PET-OMAD-S (machine-learned potential) gives V2W2BC3 in Cm a compression modulus of 322 GPa. HSE06 predicts that Y2Ni2O5 in P42/m has a compression modulus of 171 GPa. MACE-MPA-0 (machine-learned potential) gives WIr2Al8 in Immm a compression modulus of 173 GPa. SevenNet-l3i5 (machine-learned potential) predicts that Rb2MgSnTe4 in I-42m has a compression modulus of 16 GPa. LDA gives SnP2O6F2 in P-3 a compression modulus of 44 GPa. PBEsol gives Y3ZnN in Cmcm a compression modulus of 78 GPa. r2SCAN gives Hf2C in P-3m1 a compression modulus of 148 GPa. PET-MAD-S 1.6 (machine-learned potential) predicts that YScGa in Pnma has a compression modulus of 68 GPa. PET-OMAD-S+D3(BJ) (machine-learned potential) predicts that In2Sb2S3Te3 in R3m has a compression modulus of 50 GPa. MACE-MPA-0 (machine-learned potential) gives Ir4Rh4Zn4Al3In in P-42m a compression modulus of 188 GPa. HSE06 predicts that MgBe7C4 in P-43m has a compression modulus of 189 GPa. PBEsol gives La2Rh2Pd in Immm a compression modulus of 109 GPa. rVV10 gives tellurium (Te) in C2 a compression modulus of 28 GPa. Experimentally, Te (P3121) has a bulk modulus of 23.3 GPa (298 K). SevenNet-l3i5 (machine-learned potential) gives TaIrCuNi3 in R3m a compression modulus of 202 GPa. PBEsol predicts that Zr4MoGe3 in I4/mcm has a compression modulus of 152 GPa. EAM (force field) gives Ti5Mo3 in P4/mmm a compression modulus of 153 GPa. r2SCAN gives YScAlN3 in Cm a compression modulus of 163 GPa. PBEsol gives YRuSb2 in P4/nmm a compression modulus of 90 GPa. MACE-MPA-0 (machine-learned potential) predicts that BaFeSi3 in I4mm has a compression modulus of 107 GPa. rVV10 gives TeAsCl in P3m1 a compression modulus of 36 GPa. PET-OMat-S+D3(BJ) (machine-learned potential) gives Zn5Se3Te2 in R3m a compression modulus of 55 GPa. PET-MAD-S 1.6+D3(BJ) (machine-learned potential) predicts that Cu2Ga6As3PTe4 in Fmm2 has a compression modulus of 60 GPa. SevenNet-l3i5 (machine-learned potential) predicts that HfPtGa6 in R-3m (remark: doubtful: it relaxed to a cell whose proportions differ from the given one's by over 8%) has a compression modulus of 83 GPa. MACE-MPA-0+D3(BJ) (machine-learned potential) gives TlCdSbBr6 in P312 a compression modulus of 23 GPa. MACE-MPA-0 (machine-learned potential) predicts that Pd8Al in I4/mmm has a compression modulus of 152 GPa. PBEsol gives Cd5S2Se2Te in Cm a compression modulus of 52 GPa. MACE-MPA-0 (machine-learned potential) predicts that Sc3InAl4N8 in Pm has a compression modulus of 152 GPa. PBEsol predicts that TiRu6Al5 in Cmmm has a compression modulus of 223 GPa. MACE-MPA-0 (machine-learned potential) predicts that Ti6CoS2 in P-62m has a compression modulus of 141 GPa. r2SCAN predicts that CaNb2Pt2 in Fmmm has a compression modulus of 131 GPa. PET-OMat-S (machine-learned potential) predicts that CsFe2SbP in Cmcm has a compression modulus of 34 GPa. SevenNet-l3i5 (machine-learned potential) gives TiCu5 in F-43m a compression modulus of 162 GPa.